Simulation summary

Within DFT-r2SCAN, an In(Ga)-V(N) pair in alpha-gallium nitride is found to have a lowest energy found relative to the nearest pair (charge +3, 3.23 Å apart) of 0.01 eV, a lowest energy found relative to the nearest pair (charge +3, 3.73 Å apart) of 0.04 eV, a lowest energy found relative to the nearest pair (charge +3, 3.74 Å apart) of 0.06 eV and a lowest energy found relative to the nearest pair (charge +3, 4.54 Å apart) of 0.14 eV. Within DFT-r2SCAN, a C(O)-N(O) pair in m-hafnium oxide (remark: a level of C_O–N_O may be missing) is found to have a lowest energy found relative to the nearest pair (charge -3, 3.64 Å apart) of -0.12 eV and a lowest energy found relative to the nearest pair (charge -3, 3.84 Å apart) of -0.15 eV.